First-principles data

crystal  space group  method  calculated band gap [eV]  lab value
AuIn2  P4/mmm  r²SCAN-L  0.00  AuIn2 (Fm-3m): band gap = 0 eV (a metal, no gap)